## gas-phase reaction WCl4(OH)2 → WCl3(OH)2 + Cl
PBE0-D3(BJ) results
initial-state W-Cl bond length for the ligand that is lost: 2.386 Å
total Wiberg-Mayer bond index to the leaving ligand: 0.70
inverse compliance constant of the breaking bond: 146 N/m
total Bader charge of the departing ligand in the reactant complex: -0.56 e
vertical bond dissociation energy, electronic energy only: 317 kJ/mol